Computed values

Crystal; Symmetry; Functional; Remark; Result
Ba3CaBe2N4; Amm2; PET-OMAD-S (machine-learned potential); -; highest zone-centre vibration of the computed cell 1223 cm⁻¹
LiNbO3 (LN); P-1; r2SCAN; -; highest zone-centre vibration of the computed cell 785.9 cm⁻¹
CaPb3F8; Pm-3m; HSE06; -; "highest zone-centre vibration of the computed cell 349.1 cm⁻¹; energy of mixing from CaF2 and PbF2 in the Fm-3m structure 14.39 meV/atom"
Sr3CaSn2O8; Pm; r2SCAN+D3(BJ)-ATM; -; "highest zone-centre vibration of the computed cell 610.6 cm⁻¹; energy of mixing from Ca2SnO4 and Sr2SnO4 in the Pbam structure 6.983 meV/atom"
SrCa2PbTeSe3; Pm; r2SCAN; -; "highest zone-centre vibration of the computed cell 219.5 cm⁻¹; energy of mixing from SrCa2PbTe4 and SrCa2PbSe4 in the P2/m structure 23.68 meV/atom"
Sb2Se3 (antimony(III) selenide); C2/m; rVV10; -; highest zone-centre vibration of the computed cell 193.0 cm⁻¹
Y2Cl2IBr3; P1; r2SCAN+D3(BJ); -; "highest zone-centre vibration of the computed cell 260.4 cm⁻¹; energy of mixing from YClBr2 and YClI2 in the C2/m structure 2.672 meV/atom"
SrY2O4 (strontium yttrate); Fd-3m; HSE06; -; highest zone-centre vibration of the computed cell 567.3 cm⁻¹
MoOBr4; P1; SevenNet-0+D3(BJ) (machine-learned potential); doubtful; highest zone-centre vibration of the computed cell 759.2 cm⁻¹
LaY3Se6; Fdd2; HSE06; -; "highest zone-centre vibration of the computed cell 229.9 cm⁻¹; energy of mixing from La2Se3 and Y2Se3 in the Fddd structure 19.49 meV/atom"
ZnGaAlO4; I-4; HSE06; -; highest zone-centre vibration of the computed cell 756.1 cm⁻¹
NiPtF6; R-3; PBEsol; -; "highest zone-centre vibration of the computed cell 556.0 cm⁻¹; largest spin moment on one atom 1.610 μB"
CoGa; R-3m; PBEsol; -; "highest zone-centre vibration of the computed cell 258.5 cm⁻¹; Poisson's ratio (Hill average) 0.333; longitudinal speed of sound in a polycrystal 5.703 km/s; transverse speed of sound in a polycrystal 2.851 km/s; elastic Debye temperature 422.5 K"
Ba2SH2; I4/mmm; r2SCAN; -; highest zone-centre vibration of the computed cell 924.6 cm⁻¹
RbKPdCl4; Pmmm; vdW-DF2; -; highest zone-centre vibration of the computed cell 284.9 cm⁻¹
KRbZrClI3Br2; P1; r2SCAN; -; "highest zone-centre vibration of the computed cell 296.0 cm⁻¹; energy of mixing from Rb2ZrClI3Br2 and K2ZrClI3Br2 in the Cm structure -0.373 meV/atom"